a monoclinic Tl₄Si₅O₁₂(111̄) slab (C2/c, no. 15) (terminated by O over O and 2 O) was studied in r2SCAN meta-GGA, where its offset of the empty surface band minimum below the bulk CBM equals 0.17 eV and its direction-averaged surface stress (tensile positive) equals 0.2 N/m.
a monoclinic C₄H₁₂N₂O₁₀P₂V₂(001) slab (P2₁/c, no. 14) (terminated by half a layer of H over 2 H and VO) was studied in r²SCAN+U+rVV10, where its offset of the empty surface band minimum below the bulk CBM equals 0.35 eV and its direction-averaged surface stress (tensile positive) equals 0.7 N/m.
Within r²SCAN+U, the (001) surface of Cr2Te4O11 (P21/c) (ending in O over O and Te) is found to have an offset of the empty surface band minimum below the bulk CBM of 0.87 eV and a direction-averaged surface stress (tensile positive) of 0.2 N/m.
The (110) surface of Na2LiGaAs2 (Cmce) (ending in Na over As and Ga) was studied in r2SCAN meta-GGA, where its offset of the empty surface band minimum below the bulk CBM equals 0.15 eV and its direction-averaged surface stress (tensile positive) equals 0.0 N/m.
Within r²SCAN+rVV10, a tetragonal Sr₄As₂O(103) slab (I4/mmm, no. 139) (terminated by half a layer of Sr over As) is found to have an offset of the empty surface band minimum below the bulk CBM of 0.74 eV and a direction-averaged surface stress (tensile positive) of 0.1 N/m.
Within r²SCAN+U, a betaII-lithium iron silicate(110) slab (terminated by Fe over O) is found to have an offset of the empty surface band minimum below the bulk CBM of 0.10 eV and a direction-averaged surface stress (tensile positive) of -0.4 N/m.
a monoclinic CaP₇(001) slab (P2₁/c, no. 14) (terminated by CaP over 2 P) was studied in r2SCAN meta-GGA, where its offset of the empty surface band minimum below the bulk CBM equals 0.47 eV and its direction-averaged surface stress (tensile positive) equals 0.3 N/m.
The (101) surface of chalcopyrite ZnGeP2 (I-42d) (ending in half a plane of P over Zn, P and Ge) was studied in r2SCAN meta-GGA, where its offset of the empty surface band minimum below the bulk CBM equals 0.44 eV and its direction-averaged surface stress (tensile positive) equals 2.7 N/m.
Within r²SCAN+rVV10, a monoclinic Ba₃AsN(100) slab (C2/m, no. 12) (terminated by BaAs over 2 Ba) is found to have an offset of the empty surface band minimum below the bulk CBM of 0.26 eV and a direction-averaged surface stress (tensile positive) of 0.3 N/m.
Within r²SCAN+U, a monoclinic Cs₂Mn(SO₄)₂·6H₂O(102̄) slab (P2₁/c, no. 14) (terminated by H over H and H) is found to have an offset of the empty surface band minimum below the bulk CBM of 0.12 eV and a direction-averaged surface stress (tensile positive) of 0.3 N/m.
The (011) surface of AgZnNiF6 (C2/c) (ending in F over 2 F) was studied in r²SCAN+U, where its offset of the empty surface band minimum below the bulk CBM equals 0.18 eV and its direction-averaged surface stress (tensile positive) equals 1.1 N/m.
Within r²SCAN+rVV10, the (001) surface of PdH2S4O14 (P21/c) (ending in O over O and O) is found to have an offset of the empty surface band minimum below the bulk CBM of 0.50 eV and a direction-averaged surface stress (tensile positive) of 0.5 N/m.